DFT results

Task: estimate the r2SCAN result for a defect pair of the H interstitial and a substitutional P impurity at the Si site (H_i–P_Si) in α-quartz SiO2 (defect charge of 0) (remark: such values missed their lab check).
Answer: initial-state O 1s binding-energy shift from the perfect crystal (one atom 3.3 Å from the defect's centre) 0.02 eV, initial-state Si 2p binding-energy shift from the perfect crystal (one atom 3.3 Å from the defect's centre) 0.03 eV, initial-state O 1s binding-energy shift from the perfect crystal (one atom 3.6 Å from the defect's centre) 0.03 eV, initial-state Si 2p binding-energy shift from the perfect crystal (one atom 3.6 Å from the defect's centre) 0.07 eV, initial-state Si 2p binding-energy shift from the perfect crystal (one atom 3.8 Å from the defect's centre, the lower in value of 2 sorts there) -0.08 eV and initial-state Si 2p binding-energy shift from the perfect crystal (one atom 3.8 Å from the defect's centre, the higher in value of 2 sorts there) 0.03 eV

Q: What does DD-RSH-CAM give for a substitutional Pd impurity at the W site (Pd_W) in 2H-WSe2 (space group P63/mmc, No. 194) (remark: less sure for a partly filled d or f shell)?
A: The transition level above valence band (+1/0) is 0.23 eV, the transition level below conduction band (+1/0) is 1.28 eV, the transition level above valence band (0/-1) is 0.74 eV and the transition level below conduction band (0/-1) is 0.77 eV.

Task: estimate the r²SCAN+rVV10 result for wz-GaN:Zn,Zr with 8.33% Zn and 8.33% Zr as percentages of all cation sites ((0001) film, -2% biaxial strain, one Ga40Zn4Zr4N48 SQS) (remark: not checked against measurements).
Answer: static permittivity perpendicular to c (at fixed strain) 9.98 and static permittivity along c (at fixed strain) 12.13

Task: estimate the scalar-relativistic ωB97M-V result for an isolated neutral Pd–Os atom pair (lowest-energy state found, with respect to the isolated atoms) (remark: not checked against measurements).
Answer: interaction energy (0.9 Å apart) 410.7 eV and interaction energy (1 Å apart) 247.7 eV

Q: What does LAK on r²SCAN geometries give for an In atom (with a share of the trapped electrons; neighbours O at 2.18, 2.32 and 2.46 Å; nearest metal Zn at 3.08 Å; 2.35 Å from the defect) at an O vacancy holding two H (charge 0; as one H on metal and a hydroxyl; the missing O was bonded to 3 In; nearest metals In at 2.0 Å, In at 2.1 Å, In at 2.3 Å, Zn at 3.0 Å and Zn at 3.2 Å) in InGaZnO4 in the amorphous phase (remark: such values missed their lab check, which had only other elements; a learned potential made the glass; it may ionize in a larger cell; includes a lasting rearrangement of the glass)?
A: The quadrupole coupling C_Q of ¹¹⁵In is -307 MHz and the field-gradient asymmetry η is 0.45.

Task: estimate the r²SCAN on HSE06 geometries result for a defect pair of the C interstitial and substitutional Pt (C_i–Pt_Si) in diamond cubic Si (Q = -1, S = 1/2, point group ~Cs).
Answer: net spin on all the C atoms 0.58 electrons, net spin on all the Pt atoms 0.00 electrons and net spin on all the Si atoms 0.42 electrons

Task: estimate the B2GP-PLYP-D3(BJ)//ωB97X-D3(BJ) result for the gas-phase dissociative electron attachment e⁻ + VO(OiPr)3 → V(OiPr)3⁻ + O (remark: not checked against measurements).
Answer: thermochemical threshold energy at 0 K 6.27 eV

Q: What does r²SCAN+rVV10 give for wurtzite GaN with Zn on 16.7% of the cation sites and Hf on 16.7% of the cation sites ((0001) film at 0% biaxial strain, one quasi-random Ga32Zn8Hf8N48 cell) (remark: not checked against measurements)?
A: The longitudinal sound speed along c at open circuit is 6.49 km/s.

Q: What does ωB97M-V/SMD//B3LYP-D4 with 12 explicit outer waters plus a DLPNO-CCSD(T) correction found without them give for the exchange equilibrium [TiO(OH)4]^2- + C4H6O6 <=> [Ti(C4H3O6)(OH)3(H2O)]^2- + H2O in aqueous medium (ligand, in any protonation state: L-tartrate) (remark: not checked against measurements, and ωB97M-V/SMD's mean absolute error on binding constants is 1.8 log units)?
A: The log10 of the equilibrium constant at 25 °C is 15.5.

Task: estimate the r²SCAN ΔSCF on r²SCAN+rVV10 geometries result for a C atom (in C6H16NSi; bonded to 3 H and C; one of 4 alike) of reacted SiH3(NiPr2) (split into C6H16NSi (on Cu) and H (on Cu)) on uncovered (111) face of copper (1.14 nm⁻² coverage) (remark: not checked against measurements; other products may be lower; the hole is probably overscreened in this small cell; a charge-transfer final state, so the main line may lie higher).
Answer: core-level C 1s binding-energy shift (relative to C bonded to 3 H and C in gaseous SiH3(NiPr2), after adding the adsorbate-free surface's work function) -0.13 eV and final-state (screening) part of the C 1s shift (relative to C bonded to 3 H and C in gaseous SiH3(NiPr2), after adding the adsorbate-free surface's work function) -1.03 eV

Q: What does PBE0-D3(BJ)/SMD//B3LYP-D4 give for the aqueous cleavage of the Si-O bond of Si(OH)3-OSi(OH)F2 (a cluster model of SiO2) by HF2⁻ (3 further explicit waters, etchant at 1 mol/L, associative path) (remark: this method missed its lab check)?
A: The Gibbs energy of the reactant complex relative to the separated reactants (25 °C) is -10.7 kJ/mol, the Gibbs energy of the first transition state relative to the separated reactants (Si-F forms, 25 °C) is 25.3 kJ/mol, the Gibbs energy of the intermediate relative to the separated reactants (adduct, 25 °C) is 6.5 kJ/mol, the Gibbs energy of the second transition state relative to the separated reactants (Si-O breaks and H transfer, 25 °C) is 30.3 kJ/mol and the Gibbs energy of the product complex relative to the separated reactants (25 °C) is -16.9 kJ/mol.

Q: What does r²SCAN+rVV10 on r²SCAN geometries give for amorphous InGaZnO4 with one added In atom (q = +3, mean over supercells) (remark: not checked against measurements; a learned potential made the glass; a lower path may be missing)?
A: The barrier to migrate 10 Å from its lowest site is 2.87 eV.

Q: What does r²SCAN+rVV10 give for a Wulff-shaped particle of cubic P-43m HfO2 (bare, from bulk and surface energies alone) (remark: this method missed its lab check; rests on films that keep their phase only while their symmetry is held; rough under about 2 nm)?
A: The equivalent sphere diameter below which it is more stable than the monoclinic (P21/c) phase (at that phase's density) is 1.3 nm.

Task: estimate the HSE06 (relaxed in HSE06) result for N on O's site in amorphous In-Ga oxide (In:Ga = 2:1) (at an O site originally bonded to Ga at 1.85 Å, Ga at 1.87 Å, In at 2.30 Å, Fermi level at the conduction band minimum, against ½N2 and ½O2) (remark: a learned potential made the glass; not checked against measurements, and a related check on crystals missed; one site in one model; may include the glass's own relaxation; the glass itself moved as HSE06 relaxed it).
Answer: formation energy (charge +1) 5.23 eV, formation energy (charge 0) 4.57 eV and formation energy (charge -1) 4.25 eV

Task: estimate the PBEsol result for the step along [1-11] on the (110) surface of NiAl (space group Pm-3m, No. 221) (unreconstructed monatomic step, vicinal (5 4 -1) surface, terrace width 10.5 Å, averaged over Al atoms with coordination number 10 (cutoff 2.98 Å)).
Answer: outward displacement from the bulk site (normal to the vicinal surface) 0.08 Å and mean change in its bond lengths from the bulk 0.7 %

Q: What does r²SCAN+rVV10 give for a surface Ru atom (bonded to 9 Ru, and to S of the adsorbate; 0.1 Å above the adsorbate-free surface's top heavy atom; one of 2 alike) beside intact adsorbed H2S on uncovered (0001) face of ruthenium (0.99 nm⁻² coverage) (remark: at best metastable, as a reacted form is lower)?
A: The shortest bond length Ru-Ru is 2.62 Å, the longest bond length Ru-Ru is 2.77 Å and the bond length Ru-S (to the adsorbate) is 2.32 Å.

Task: estimate the B2GP-PLYP-D3(BJ)//ωB97X-D3(BJ) result for the unimolecular decomposition of CH2(SiH3)2(g) to SiH3CH2SiH2(g) and H(g) (parent molecule: 1,3-disilapropane) (remark: not checked against measurements).
Answer: bond dissociation energy at 0 K 3.81 eV

Task: estimate the HSE06 result for Ag on Ga's site in beta-Ga2O3 (space group C2/m) (on the Ga site with 6 O neighbours at a mean 2.00 Å, net spin 2 μB at charge 0 and 1 μB at charge -1) (remark: the host also self-traps holes; such energies were too low in their lab check).
Answer: vertical emission energy if radiative (hole capture at charge -1) 1.32 eV and vertical photoionization energy (hole release from charge 0) 3.32 eV

Task: estimate the HSE06-D3(BJ)//r²SCAN+rVV10 result for the reaction N-H* + MoO2Br2 → N-MoO2Br* + HBr at a full inhibitor layer of acetylacetone (enol) (bound by Hacac + NH2* → C5H7O2* + NH3; 3.4 per nm²), less one molecule per cell, on a-Si3N4 slab terminated by NH2 (4.3 nm⁻²) and NH (4.3 nm⁻²) (1.16 nm² supercell) (remark: not checked against measurements; its edge-sharing tetrahedra may be unusually reactive; one patch of a glass that a learned potential made; the slab has a lower form).
Answer: reaction energy (from the separated reactants to the separated products) 0.40 eV

Q: What does r²SCAN with HSE06 band edges + a polaron self-interaction correction give for the Ni interstitial (Ni_i) in tetragonal perovskite BaTiO3 (remark: the perfect host is probably unstable at 0 K; a lower state may be missing; less sure for a partly filled d or f shell; the host's gap is unsure)?
A: The transition level above valence band (+2/+1) is 2.71 eV and the transition level below conduction band (+2/+1) is 0.60 eV.

Q: What does r²SCAN+rVV10 give for a surface N atom (bonded to 3 H and Al; donating an H bond to F, donating 2 H bonds to N; level with the adsorbate-free surface's top heavy atom) beside reacted XeF2 (split into Xe (with no bond to the surface), F (with no bond to the surface) and F (on Al)) on AlN(0001) with 75% NH2 and 25% NH3 on the top-layer Al sites (1.00 nm⁻² coverage) (remark: the slab has an unscreened polarization field; other products may be lower)?
A: The shortest bond length N-H is 1.02 Å, the longest bond length N-H is 1.04 Å, the bond length N-Al is 1.96 Å, the hydrogen-bond length from H to its acceptor (donated to F) is 2.01 Å and the shortest hydrogen-bond length from H to its acceptor (donated to N) is 2.01 Å.

Q: What does r2SCAN give for the 16 O atoms (those within 4 Å of the defect) at an O vacancy holding one H (charge -1; as H on metal; the missing O was bonded to 1 In and 2 Ga; nearest metals Ga at 1.5 Å, Ga at 1.7 Å, In at 2.7 Å, Zn at 3.1 Å and In at 3.5 Å) in amorphous oxide with a metal composition of In:Ga:Zn = 1:3:2 (remark: not checked against measurements; a learned potential made the glass; metals trap two of the electrons, and in HSE06 such forms are almost never as stable as charge +1; without the cell's charged background, about 0.2 eV higher per unit of positive charge)?
A: The mean initial-state O 1s binding-energy shift (relative to the same atoms without the defect) is -0.27 eV.

Task: estimate the B2GP-PLYP-D3(BJ)//ωB97X-D3(BJ) result for the ionizing collision of an electron with a free MoO molecule yielding Mo + O⁺ + 2e (remark: not checked against measurements).
Answer: thermochemical threshold energy at 0 K 19.10 eV

Q: What does ωB97M-V/C-PCM//B3LYP-D4 give for the aqueous cleavage of the Si-O bond of Si(OH)3-OB(OH)3⁻ (a cluster model of borosilicate glass) by HF2⁻ (3 further explicit waters, etchant at 1 mol/L, an alternative to the lowest path found, associative path) (remark: this method missed its lab check; continuum solvation is poor at so high a charge)?
A: The Gibbs energy barrier at 25 °C (largest rise from the reactants or any minimum reached first) is 59.4 kJ/mol.

Task: estimate the r²SCAN+rVV10 result for the reaction O-H* + MoCl5 → O-MoCl4* + HCl at a full inhibitor layer of butylphosphonic acid (bound by BuPO3H2 + OH* → PC4H10O3* + H2O; 3.4 per nm²), less one molecule per cell, on a-TiO2 (4.1 OH/nm²) (1.46 nm² supercell) (remark: not checked against measurements; one patch of a glass that a learned potential made; the reference layer relaxed to a lower form).
Answer: reaction energy (from the separated reactants to the separated products) 1.07 eV

Task: estimate the PBE0-D3(BJ)//ωB97X-D3(BJ) result for gaseous GaMe (name: methylgallium).
Answer: vertical ionization energy 7.83 eV

Task: estimate the r2SCAN result for In on Al's site in TiAl3 (space group I4/mmm) (the lowest of the inequivalent sites).
Answer: Bader charge of In -1.17 e, magnetic moment of In 0.0 μB, relaxation volume 6.7 Å³, shortest In-Al distance 2.77 Å and shortest In-Ti distance 2.90 Å

Q: What does r²SCAN-D4/SMD//B3LYP-D4 give for neutral aqueous hydrolysis of In(OH)F(H2O)–OIn(OH)2(H2O) (a cluster mimicking In2O3) at the In–O bond (extra explicit H2O: 3, medium: pure water, reaction: hydrolysis) (remark: this method missed its lab check; the metal has fewer neighbors than in many solids, so may react far more easily than its film; the metal may hold too few waters; ωB97M-V's barriers on metals are below measured ones; forms with a further bridge, which can be much lower, were left out)?
A: The Gibbs energy barrier at 25 °C (largest rise from the reactants or any minimum reached first) is 44.0 kJ/mol and the log10 of the Eyring rate per bond in s⁻¹ (25 °C, in pure water) is 5.1.

Task: estimate the a collision-limit estimate on CCSD(T)//PBE0-D3(BJ) result for the gas-phase reaction [In(NHMe)3]2 → 2 In(NHMe)3 (remark: not checked against measurements).
Answer: log10 of an upper bound on the high-pressure rate constant in s⁻¹ (200 °C) -2.3, log10 of an upper bound on the high-pressure rate constant in s⁻¹ (300 °C) 1.7 and log10 of an upper bound on the high-pressure rate constant in s⁻¹ (400 °C) 4.4

Q: What does RPBE on rescaled r²SCAN geometries give for B trapped at a vacancy of Si in RhSi (space group Pnma, No. 62) (B coordinated by 6 Rh and 2 Si, vacancy formation energy included, B referenced to α-rhombohedral boron and removed Si to elemental Si) (remark: not checked against measurements)?
A: The solution energy (without zero-point energy) is 1.94 eV.

Q: What does PBEsol give for Cu4 cluster on freestanding monolayer MoS2 with one in 16 top S atoms missing (most stable structure located, not reacted with the substrate) (remark: the same calculation in r2SCAN+rVV10 missed its lab check)?
A: The energy per atom relative to the bulk metal is 1.00 eV and the binding energy per atom against free atoms (positive if bound) is 3.08 eV.

Q: What does r2SCAN give for polar orthorhombic (Pca2_1) HfO2, Gd on 6.25% of cation sites, Ce on 3.12% of cation sites, compensating O vacancies on 1.56% of O sites (0 GPa, Hf29Gd2CeO63 quasirandom supercell, single configuration) (remark: not checked against measurements)?
A: The lattice constant a is 5.273 Å, the lattice constant b is 5.064 Å and the lattice constant c is 5.105 Å.